Sr2Ir3ZnSn4 (space group P-4m2) by r2SCAN => crystal density 9.46 g/cc
tetragonal MnAu5Bi (space group P4/mmm, No. 123) by r2SCAN => bulk modulus K 107 GPa